DFT results

According to PBEsol, Zr$_2$AgIn (P4/mmm, #123) has a resistivity at 300 K of 25.8 μΩ cm.
According to r2SCAN, TaNb$_2$Mo$_3$ (P4/mmm, #123) (at the lattice parameters of TaW$_2$Mo$_3$) has a resistivity at 300 K of 4.3 μΩ cm.